Calculated properties

A Ga atom (bonded to 4 O; 3.98 Å from the defect) at an O vacancy with one H 3.7 Å away (charge -1; as H on metal; the missing O was bonded to 1 In, 1 Ga and 2 Zn; the metals nearest to the vacant site are Zn at 1.6 Å, In at 2.0 Å, In at 2.2 Å, Zn at 2.3 Å and Ga at 3.0 Å) in amorphous In-Ga-Zn oxide (In:Ga:Zn = 4:2:3) was studied in r²SCAN (remark: such values missed their lab check; a learned potential made the glass; it may ionize in a larger cell; metals trap two of the electrons, and in HSE06 such forms are almost never as stable as charge +1), where its ⁷¹Ga QCC (C_Q) equals -14.0 MHz and its EFG tensor asymmetry equals 0.89.
A Ga atom (bonded to 5 O at 1.86 to 2.09 Å) in amorphous indium gallium oxide with an atomic In:Ga ratio of 1:2 (pristine structure from quench run 8) was studied in r2SCAN with semicore states (remark: such values missed their lab check; a learned potential made the glass), where its ⁷¹Ga QCC (C_Q) equals 13.1 MHz.
Within r²SCAN, a Ga atom (bonded to 4 O; 3.92 Å from the defect) at interstitial H (charge -1; as a hydroxyl; nearest metals Zn at 2.7 Å, In at 2.7 Å, In at 3.1 Å, Zn at 3.2 Å and Ga at 3.3 Å) in amorphous In-Ga-Zn oxide (In:Ga:Zn = 1:4:1) (remark: such values missed their lab check; a learned potential made the glass; metals trap two of the electrons, and in HSE06 such forms are almost never as stable as charge +1) is found to have a ⁷¹Ga QCC (C_Q) of 12.9 MHz and an EFG tensor asymmetry of 0.65.
A Ga atom (bonded to 4 O; 3.07 Å from the defect) at an O vacancy (charge 0; the missing O was bonded to 2 In and 1 Ga; nearest metals Ga at 1.4 Å, In at 2.0 Å, In at 2.0 Å, Ga at 3.1 Å and Zn at 3.1 Å) in a-InGaZnO4 (low density, 4.75 g/cc) was studied in r²SCAN (remark: such values missed their lab check; a learned potential made the glass; the sign means little, as η is near 1), where its ⁷¹Ga QCC (C_Q) equals 16.5 MHz and its EFG tensor asymmetry equals 0.90.
A Ga atom (neighbours O at 1.86, 1.87 and 1.90 Å; H at 1.61 Å; nearest metal Ga at 3.18 Å; 1.61 Å from the defect) at an O vacancy holding one H (charge +1; as H on metal; the missing O was bonded to 3 In and 1 Ga; nearest metals Ga at 1.9 Å, In at 2.3 Å, In at 2.6 Å, In at 2.7 Å and Ga at 3.6 Å) in amorphous indium gallium oxide with an atomic In:Ga ratio of 1:1 was studied in LAK on r2SCAN geometries (remark: such values missed their lab check; a learned potential made the glass), where its ⁷¹Ga QCC (C_Q) equals 13.5 MHz and its EFG tensor asymmetry equals 0.47.
Within HSE06 on r2SCAN geometries, a Ga atom (bonded to 5 O; 3.81 Å from the defect) at interstitial H (charge -1; as a hydroxyl; nearest metals Zn at 2.4 Å, Ga at 2.4 Å, In at 2.7 Å, Zn at 2.8 Å and Zn at 2.8 Å) in a-InGaZnO (In:Ga:Zn = 1:3:2) (remark: such values missed their lab check; a learned potential made the glass; metals trap two of the electrons, and in HSE06 such forms are almost never as stable as charge +1; the sign means little, as η is near 1) is found to have a ⁷¹Ga QCC (C_Q) of -9.9 MHz.
Within LAK on r2SCAN geometries, a Ga atom (bonded to 4 O at 1.82 to 1.89 Å) (the 3rd highest in coupling of 4 such) in Ga2O3 in the amorphous state (pristine structure from quench run 8) (remark: such values missed their lab check; a learned potential made the glass; the sign means little, as η is near 1) is found to have a ⁷¹Ga QCC (C_Q) of 12.0 MHz.
A Ga atom (bonded to 4 O at 1.82 to 1.87 Å) (the higher in coupling of 2 such) in amorphous In-Ga-Zn oxide (In:Ga:Zn = 1:3:6) (defect-free, quenched sample 8) was studied in r2SCAN with semicore states (remark: such values missed their lab check; a learned potential made the glass), where its ⁷¹Ga QCC (C_Q) equals 13.0 MHz.
Within HSE06 on r2SCAN geometries, a Ga atom (bonded to 5 O; to 4 O without the defect; 3.19 Å from the defect) at an O vacancy (charge 0; the missing O was bonded to 1 Ga and 3 Zn; nearest metals Zn at 1.4 Å, Zn at 1.8 Å, Zn at 1.8 Å, Ga at 3.2 Å and Zn at 3.2 Å) in amorphous gallium zinc oxide with an atomic Ga:Zn ratio of 1:2 (remark: such values missed their lab check; a learned potential made the glass; includes a lasting rearrangement of the glass) is found to have a ⁷¹Ga QCC (C_Q) of 26.6 MHz.
A Ga atom (bonded to 5 O; 3.75 Å from the defect) at interstitial H (charge -1; as H on metal; nearest metals Ga at 1.5 Å, In at 2.3 Å, Ga at 3.4 Å, Ga at 3.7 Å and Zn at 3.8 Å) in amorphous In-Ga-Zn oxide (In:Ga:Zn = 3:2:1) was studied in LAK on r2SCAN geometries (remark: such values missed their lab check; a learned potential made the glass; usually not the lowest form at this charge; includes a lasting rearrangement of the glass), where its ⁷¹Ga QCC (C_Q) equals 13.6 MHz.
A Ga atom (bonded to 5 O; 2.83 Å from the defect) at an O vacancy with one H 4.0 Å away (charge -1; as H on metal; the missing O was bonded to 2 Ga and 2 Zn; the metals nearest to the vacant site are Ga at 1.3 Å, Zn at 1.8 Å, Zn at 2.1 Å, Zn at 3.2 Å and Zn at 3.4 Å) in amorphous gallium zinc oxide with an atomic Ga:Zn ratio of 1:1 was studied in LAK on r2SCAN geometries (remark: such values missed their lab check; a learned potential made the glass; metals trap two of the electrons), where its ⁷¹Ga QCC (C_Q) equals -21.8 MHz.
Within r2SCAN with semicore states, a Ga atom (bonded to 4 O at 1.86 to 1.91 Å) in amorphous Ga-Zn oxide (Ga:Zn = 2:1) (defect-free, quenched sample 6) (remark: such values missed their lab check; a learned potential made the glass) is found to have a ⁷¹Ga QCC (C_Q) of -20.6 MHz.
Within LAK on r2SCAN geometries, a Ga atom (bonded to 4 O; 2.75 Å from the defect) at an O vacancy holding two H (charge 0; as two H on metals; the missing O was bonded to 3 In and 1 Zn; nearest metals In at 2.0 Å, In at 2.1 Å, Zn at 2.5 Å, In at 2.6 Å and Zn at 3.2 Å) in a-InGaZnO (In:Ga:Zn = 2:1:3) (remark: such values missed their lab check; a learned potential made the glass) is found to have a ⁷¹Ga QCC (C_Q) of 17.4 MHz.
Within LAK on r2SCAN geometries, a Ga atom (bonded to 4 O at 1.80 to 1.88 Å) in amorphous In-Ga-Zn oxide (In:Ga:Zn = 2:1:2) (defect-free, quenched sample 6) (remark: such values missed their lab check; a learned potential made the glass) is found to have a ⁷¹Ga QCC (C_Q) of -16.0 MHz.
Within HSE06 on r2SCAN geometries, a Ga atom (neighbours O at 1.90, 1.92, 1.99 and 2.01 Å; H at 1.63 Å; nearest metal Ga at 2.84 Å; 1.63 Å from the defect) at interstitial H (charge -1; as H on metal; nearest metals Ga at 1.6 Å, Ga at 1.8 Å, Ga at 2.8 Å, In at 3.0 Å and Ga at 3.2 Å) in amorphous In-Ga-Zn oxide (In:Ga:Zn = 1:2:1) (remark: such values missed their lab check; a learned potential made the glass; usually not the lowest form at this charge) is found to have a ⁷¹Ga QCC (C_Q) of 14.1 MHz and an EFG tensor asymmetry of 0.20.
A Ga atom (bonded to 4 O; 2.90 Å from the defect) at an O vacancy holding one H (charge +1; as H on metal; the missing O was bonded to 4 In; nearest metals In at 2.2 Å, In at 2.4 Å, In at 2.6 Å, In at 2.7 Å and Ga at 2.9 Å) in amorphous indium gallium oxide with an atomic In:Ga ratio of 3:1 was studied in HSE06 on r2SCAN geometries (remark: such values missed their lab check; a learned potential made the glass), where its ⁷¹Ga QCC (C_Q) equals 22.1 MHz.
Within HSE06 on r2SCAN geometries, a Ga atom (bonded to 4 O; 1.99 Å from the defect) at an O vacancy (charge 0; the missing O was bonded to 3 Ga; nearest metals Ga at 1.5 Å, Ga at 1.5 Å, Ga at 2.0 Å, Ga at 3.2 Å and Zn at 3.3 Å) in amorphous gallium zinc oxide with an atomic Ga:Zn ratio of 5:1 (remark: such values missed their lab check; a learned potential made the glass) is found to have a ⁷¹Ga QCC (C_Q) of 26.8 MHz.
A Ga atom (bonded to 4 O; 2.40 Å from the defect) at interstitial H (charge +1; as a hydroxyl; nearest metals Ga at 2.4 Å, Ga at 2.5 Å, In at 2.5 Å, Ga at 2.7 Å and Ga at 3.3 Å) in amorphous indium gallium oxide with an atomic In:Ga ratio of 1:5 was studied in HSE06 on r2SCAN geometries (remark: such values missed their lab check; a learned potential made the glass), where its ⁷¹Ga QCC (C_Q) equals 17.6 MHz.
Within r²SCAN, a Ga atom (bonded to 5 O; 3.88 Å from the defect) at interstitial H (charge +1; as a hydroxyl; nearest metals Zn at 2.5 Å, In at 2.7 Å, In at 2.8 Å, In at 2.8 Å and In at 3.4 Å) in a-InGaZnO (In:Ga:Zn = 10:1:1) (remark: such values missed their lab check; a learned potential made the glass) is found to have a ⁷¹Ga QCC (C_Q) of 24.2 MHz and an EFG tensor asymmetry of 0.12.
A Ga atom (bonded to 5 O; 3.47 Å from the defect) at an O vacancy holding one H (charge -1; as H on metal; the missing O was bonded to 3 In and 1 Ga; nearest metals In at 1.9 Å, Ga at 2.1 Å, In at 2.1 Å, In at 2.6 Å and In at 3.3 Å) in amorphous In-Ga oxide (In:Ga = 2:1) was studied in r²SCAN (remark: such values missed their lab check; a learned potential made the glass; the structure isn't a minimum in HSE06; it may ionize in a larger cell; metals trap two of the electrons, and in HSE06 such forms are almost never as stable as charge +1), where its ⁷¹Ga QCC (C_Q) equals -14.3 MHz and its EFG tensor asymmetry equals 0.60.
A Ga atom (bonded to 5 O; 3.99 Å from the defect) at an O vacancy holding one H (charge +1; as H on metal; the missing O was bonded to 3 In; nearest metals In at 2.1 Å, In at 2.2 Å, In at 2.9 Å, In at 3.7 Å and In at 3.7 Å) in a-InGaZnO (In:Ga:Zn = 4:1:1) was studied in HSE06 on r2SCAN geometries (remark: such values missed their lab check; a learned potential made the glass), where its ⁷¹Ga QCC (C_Q) equals 18.6 MHz.
A Ga atom (bonded to 4 O at 1.85 to 1.87 Å) in a-InGaZnO (In:Ga:Zn = 2:3:1) (pristine structure from quench run 4) was studied in LAK on r2SCAN geometries (remark: such values missed their lab check; a learned potential made the glass; the sign means little, as η is near 1), where its ⁷¹Ga QCC (C_Q) equals 12.0 MHz.
A Ga atom (bonded to 4 O at 1.82 to 1.89 Å) (the lower in coupling of 2 such) in amorphous Ga-Zn oxide (Ga:Zn = 1:5) (defect-free, quenched sample 7) was studied in r2SCAN with semicore states (remark: such values missed their lab check; a learned potential made the glass), where its ⁷¹Ga QCC (C_Q) equals 13.7 MHz.
A Ga atom (with a share of the trapped electrons; neighbours O at 1.90, 1.91 and 1.96 Å; nearest metal In at 2.80 Å; 1.46 Å from the defect) at an O vacancy holding one H (charge -1; as H on metal; the missing O was bonded to 1 In, 1 Ga and 1 Zn; nearest metals Ga at 1.5 Å, In at 1.8 Å, Zn at 2.1 Å, In at 3.6 Å and In at 3.6 Å) in a-InGaZnO (In:Ga:Zn = 2:1:1) was studied in r²SCAN (remark: such values missed their lab check; a learned potential made the glass; it may ionize in a larger cell; metals trap two of the electrons, and in HSE06 such forms are almost never as stable as charge +1), where its ⁷¹Ga QCC (C_Q) equals -20.8 MHz and its EFG tensor asymmetry equals 0.51.